First-principles data

ordered Sr0.875Ca0.125TiO3 (space group No. 221), biaxial ε_∥ = -0.5%, (111) plane by PBE => electron effective mass 0.58 electron masses